DFT results

* ZrPt [Cmcm], (110) surface: r2SCAN+rVV10 work function 4.44 eV
* Ti4Rh3(107) surface [I4/mmm]: r2SCAN work function 4.33 eV
* SmFe2Ge2(001) surface [I4/mmm]: r2SCAN work function 2.41 eV
* ScNi(221) surface [Pm-3m], no spin: PBEsol work function 3.40 eV
* AcHg6(112) surface [P4/mmm]: r2SCAN work function 3.56 eV
* Zr3Bi(001) surface [I-4]: r2SCAN work function 3.52 eV
* La3Re2O10 [C2/m], (111) surface: r2SCAN work function 4.04 eV
* ScCuSi(210) surface [Pnma]: r2SCAN work function 4.14 eV
* RbAu3In4 [P4/mmm], (113) surface: r2SCAN work function 3.38 eV
* YMg4Pd(001) surface [Cmcm]: r2SCAN work function 3.30 eV
* ordered Ti2Ga2.5Al0.5(210) surface [P4/m]: r2SCAN work function 4.35 eV
* TiP-type HfAs(10-10) surface [P6_3/mmc]: r2SCAN work function 4.08 eV
* TiVGeC(10-12) surface [P-3m1]: r2SCAN work function 3.46 eV
* La5SbTe4 [I4/mmm], (001) surface: r2SCAN+rVV10 work function 2.75 eV
* L21 Ni2HfAl(211) surface, no spin: r2SCAN work function 3.87 eV
* Fe2Be(111) surface [I4/mcm]: r2SCAN work function 4.35 eV
* beta-molybdenum monoboride(010) surface: r2SCAN work function 4.60 eV
* orthorhombic palladium monosilicide(012) surface: r2SCAN work function 4.64 eV
* A15 V3Ir(221) surface: r2SCAN work function 4.11 eV
* Sr3Mg7Ga4(20-3) surface [C2/m]: r2SCAN work function 2.89 eV
* PdSnSe [P213], (201) surface: r2SCAN work function 4.52 eV
* Hf2TiN [P63/mmc], (10-13) surface: r2SCAN work function 4.06 eV
* NbPt2(110) surface [Immm]: r2SCAN work function 4.86 eV
* Y5Ge6(111) surface [Cmmm]: r2SCAN work function 3.76 eV